[r²SCAN] orthorhombic Pt₃Zn₃Sn₂ (space group Pmm2, #25), ε_[100] = +2%, uniaxial: lattice parameter a = 4.904 Å, b-axis lattice constant = 5.892 Å, c-axis lattice parameter = 4.636 Å, volumetric mass density = 12.63 g/cm3, average nearest-neighbor distance ⟨dNN⟩ = 2.646 Å, minimum first-shell coordination distance d_min of Sn = 2.721 Å
[PBE] trigonal ordered Hf₀.₅Zr₀.₅Mo₂N₃ (space group P3m1, #156): lattice parameter a = 2.929 Å, c-axis lattice parameter = 17.34 Å, volumetric mass density = 9.508 g/cm3, average nearest-neighbor distance ⟨dNN⟩ = 2.205 Å
[PBE] MgZnAl4O8 (space group F-43m), at 10 GPa: lattice parameter a = 8.040 Å, volumetric mass density = 4.161 g/cm3, average nearest-neighbor distance ⟨dNN⟩ = 1.910 Å, minimum first-shell coordination distance d_min of Al = 1.905 Å, maximum first-shell bond length around aluminum = 1.910 Å, volume change = -4.754 %
[PBEsol] trigonal ordered Sn₀.₅Si₀.₅C (space group P3m1, #156): lattice parameter a = 3.320 Å, c-axis lattice parameter = 10.95 Å, volumetric mass density = 5.426 g/cm3, average nearest-neighbor distance ⟨dNN⟩ = 1.973 Å
[PBE] tetragonal PbCaRu₂O₆ (space group I4̄2m, #121): lattice parameter a = 5.504 Å, c-axis lattice parameter = 8.028 Å, volumetric mass density = 7.448 g/cm3, average nearest-neighbor distance ⟨dNN⟩ = 2.102 Å, minimum first-shell coordination distance d_min of O = 2.005 Å, maximum first-shell bond length around oxygen = 2.007 Å
[PBE] tetragonal NaLaRu₂O₆ (space group I4̄2m, #121): lattice parameter a = 5.477 Å, c-axis lattice parameter = 7.969 Å, volumetric mass density = 6.391 g/cm3, average nearest-neighbor distance ⟨dNN⟩ = 2.089 Å
[PBE+D3(BJ)] hexagonal CuO (space group P6₃/mmc, #194), pressure: 1.5 GPa: lattice parameter a = 3.202 Å, c-axis lattice parameter = 16.43 Å, volumetric mass density = 5.435 g/cm3, average nearest-neighbor distance ⟨dNN⟩ = 1.849 Å, minimum first-shell coordination distance d_min of Cu = 1.848 Å, maximum first-shell bond length around copper = 1.849 Å; vs experiment: CuO (tenorite, C2/c) at ambient pressure: density = 6.5 g/cm³
[PBE+D3(BJ)] NbWMo2S8 (space group Cm), +2.4% uniaxial strain along [010]: lattice parameter a = 11.82 Å, b-axis lattice constant = 3.275 Å, c-axis lattice parameter = 11.03 Å, volumetric mass density = 5.705 g/cm3, average nearest-neighbor distance ⟨dNN⟩ = 2.404 Å, minimum first-shell coordination distance d_min of W = 2.386 Å